Calculated properties

Formula & Case & Method & Remark & Result \\
\hline
borophosphosilicate glass with three B and two P to 14 Si (modelled as Si28B6P4O75) & reaction P=O + H2O → P(OH)-OH of one molecule with one P=O bond, at one 1.45 Å bond picked as typical, with the attacked P bonded to O at 1.45, O at 1.56, O at 1.57 and O at 1.61 Å, and the double bond's O to 1 P, in the product & r²SCAN+rVV10 & the glass is a bond-switching model & q$_{Bader}$(attacked P) 3.75 e; partial charge on the double bond's oxygen from Bader analysis -1.39 e; AIM charge on the oxygen atom from the reactant molecule -1.40 e; Bader charge of the transferred hydrogen 0.67 e \\
phosphosilicate glass (P/Si molar ratio 0.125, simulated as Si$_{32}$P$_4$O$_{74}$) & reaction P-O + NH3 → P-NH2 + H-O of one molecule with one P-O bond, in the cleavage product of an individual 1.59 Å P–O bond chosen for a low-lying transition state, target P bearing 4 O, departing O shared by 2 P, bridging angle 132° & r²SCAN+rVV10 & the glass is a bond-switching model & q$_{Bader}$(attacked P) 3.71 e; Bader effective charge of the departing O atom -1.45 e; AIM charge on the nitrogen atom from the reactant molecule -1.59 e; Bader charge of the transferred hydrogen 0.67 e \\